DFT results

We ran PBEsol on HSE06 geometries on Ba on Hf's site next to W on Hf's site in monoclinic HfO2 (P21/c) (charge -2, spin 1, about C1 symmetry, nucleus: Hf with 7 O at 2.04 to 2.24 Å, 3.35 Å from the atom with the most spin) and found that its integrated spin magnetization in the atom's Voronoi volume is 0.011 electrons. We ran DD-PBE0 on HSE06 geometries on the complex formed by an aluminum-on-silicon substitution and a chlorine-on-carbon substitution (Al_Si–Cl_C) in 4H-SiC (P63mc, #186) (4H polytype, charge +1, spin 1/2, on the hexagonal site of C and the hexagonal site of Si, about Cs symmetry, nucleus: Si with 4 C at 1.88 to 1.90 Å and 1 Si at 2.62 Å, 2.62 Å from the atom with the most spin, mean of 2 alike) and found that its integrated spin magnetization in the atom's Voronoi volume is 0.049 electrons. When an iridium-on-zirconium substitution (Ir_Zr) in monoclinic ZrO2 (P21/c, #14) (charge +2, spin 3/2, about C1 symmetry, nucleus: Ir with 6 O at 1.87 to 2.01 Å, part of the defect and with the most spin) is calculated with PBEsol on HSE06 geometries, the integrated spin magnetization in the atom's Voronoi volume is 1.434 electrons. When the complex formed by substitutional gold and substitutional indium (Au_Si–In_Si) in diamond cubic Si (Fd-3m, #227) (charge +1, spin 1/2, about Cs symmetry, nucleus: Au with 3 Si at 2.40 to 2.43 Å and 1 In at 2.73 Å, part of the defect, 2.4 Å from the atom with the most spin) is calculated with DFT-HSE06, the integrated spin magnetization in the atom's Voronoi volume is 0.140 electrons, the N_s↑ − N_s↓ in the atom's PAW sphere is -0.003 electrons, the atomic p spin population ρ_p (PAW sphere) is 0.079 electrons and the atomic d spin population ρ_d (PAW sphere) is 0.019 electrons.